DFT results

At the HSE12 level, orthorhombic Ta6CrMo5 (Immm, orthorhombic) ((010) biaxial strain, ε = -1.5%) shows an electronic DOS in a window of about ±0.4 eV centered on the Fermi energy of 0.606 states/eV per atom.
At the r2SCAN-L level, CaAgO2 (P4/mmm) shows a calculated band gap of 0.00 eV.
According to r2SCAN+rVV10, monoclinic PdGa2F8 (C2/m, monoclinic) has a shortest bond length from Ga to its first coordination sphere of 1.774 angstrom and a longest Ga–X distance (X = first-shell neighbor) of 2.002 angstrom.
At the optB88-vdW level, monoclinic BaV3O8 (C2/m, monoclinic) shows a magnetic moment of 0.08 Bohr magnetons per atom.
According to r²SCAN, tetragonal TiRuIr2 (P4/mmm, tetragonal) has a formation energy of -0.62 eV per atom.
At the GGA-PBEsol level, rhombohedral BaSrTl2I6 (R3, rhombohedral) (+3% axial strain in the [0001] direction) shows a hole effective mass (harmonic mean over directions) of 0.807 m0, a median optical transition energy of 5.528 eV, an E(ε) − E(0) of 0.668 meV per atom and a tension-positive uniaxial stress of 0.167 GPa.
At the r²SCAN level, tetragonal KGeO (I4/mmm, tetragonal) shows an atomic volume of 22.6 Å3/atom.
According to MS-B86bl, orthorhombic TiCo2PtAl2 (Amm2, orthorhombic) has a magnetic moment of 0.31 Bohr magnetons per atom.
At the MACE-MPA-0 (machine-learned potential) level, rhombohedral V4Cr (R-3m, rhombohedral) shows a G_H of 52.36 GPa, a Hill Young's modulus E_H of 145.5 GPa, a c11 of 282.4 GPa, a c12 of 175.1 GPa, a c13 of 195.0 GPa and a c33 of 278.5 GPa.
At the HSE06 level, monoclinic HfNbSi4C6 (Cm, monoclinic) (remark: doubtful: it includes the strain energy of another functional's geometry) shows a formation energy of -0.01 eV per atom.
According to r²SCAN, monoclinic BaAs3 (C2/m, monoclinic) has an atomic volume of 28.0 Å3/atom.
According to LDA, MoCoSi (F-43m) has a magnetic moment of 0.00 Bohr magnetons per atom.